Computed values

SiC (F-43m, No. 216), B interstitial at the Si-core 90° Shockley partial dislocation, Burgers vector 1/6⟨112⟩, line along ⟨110⟩, glide plane (111), core structure: glide set, with the double-period reconstruction, one defect per 12.3 Å of line | HSE06 on r2SCAN geometries (remark: the same calculation in r2SCAN missed its lab check in Si) | binding energy to the dislocation (positive if they attract, Fermi level 0.64 eV above the valence band) 1.55 eV | binding energy to the dislocation (positive if they attract, Fermi level 2.23 eV above the valence band) 3.80 eV